Computed values

* RbCoCrCl6 [Cm]: r²SCAN+U enthalpy of formation -1.37 eV/atom
* Sr2CrMoO6 (strontium chromium molybdenum oxide) [No. 87]: r²SCAN+U enthalpy of formation -2.73 eV/atom
* intermetallic LaY3 [No. 221]: r2SCAN enthalpy of formation 0.07 eV/atom
* KMn2H5 (potassium manganese hydride) [No. 23]: r2SCAN enthalpy of formation 0.01 eV/atom
* Co2MnSe4 (cobalt manganese selenide) [No. 227]: r²SCAN+rVV10 enthalpy of formation -0.49 eV/atom
* intermetallic CaCdSn [No. 62]: PBE enthalpy of formation -0.50 eV/atom
* Ni2PdBr6 (nickel palladium bromide) [No. 164]: r²SCAN+rVV10 enthalpy of formation -0.57 eV/atom
* Cs2CuAuBr6 (cesium copper gold bromide) [No. 136]: r²SCAN+rVV10 enthalpy of formation -1.08 eV/atom
* Si9O20H4 [No. 5]: r²SCAN+rVV10 enthalpy of formation -2.68 eV/atom
* CsRhO2 (cesium rhodium oxide) [No. 12]: r²SCAN+rVV10 enthalpy of formation -1.13 eV/atom
* Ni2SnSi [Pmmn]: r2SCAN enthalpy of formation -0.30 eV/atom
* KCuHfTe3 [Cmcm]: PBE enthalpy of formation -0.76 eV/atom
* fluorite zirconia: PBE enthalpy of formation -3.35 eV/atom [experimental value: ZrO2 (phase not stated): formation enthalpy = -1100.6 kJ/mol (298 K)]
* Ta2CuSnAs4 (tantalum copper tin arsenide) [No. 121], spin-restricted: r2SCAN enthalpy of formation 0.14 eV/atom
* Li2CoMnO4 (lithium cobalt manganese oxide) [No. 10]: r²SCAN+U enthalpy of formation -1.92 eV/atom
* ZrTaP2 (zirconium tantalum phosphide) [No. 194]: r2SCAN enthalpy of formation -1.17 eV/atom
* BaLa2Ni2O7 (barium lanthanum nickel oxide) [No. 139]: r²SCAN+rVV10 enthalpy of formation -2.62 eV/atom
* intermetallic ScPd2Au [No. 59]: r2SCAN enthalpy of formation -0.81 eV/atom
* K2PdH4 (potassium palladium hydride) [No. 123]: r²SCANh enthalpy of formation -0.37 eV/atom
* Sr2CoTcO6 [P-1]: r²SCAN+U enthalpy of formation -2.33 eV/atom
* LiMgGe [P-62m]: PBE enthalpy of formation -0.30 eV/atom
* AlSiCN [P3m1]: r2SCAN enthalpy of formation -0.93 eV/atom
* BaRu2Ge2 [I4/mmm]: r2SCAN enthalpy of formation -0.51 eV/atom
* RhTaO4 (rhodium tantalum oxide) [No. 74]: r2SCAN enthalpy of formation -2.15 eV/atom